r²SCAN+rVV10 run on (101) surface of α-cristobalite SiO₂ with 4.9 Si–H bonds per nm², RuO4 adsorbed, 1.63 nm² supercell (remark: a lower, reacted state exists) finished: shortest distance from the molecule's Ru to the surface's O = 3.31 Å, net Bader charge of the adsorbed molecule = -0.03 e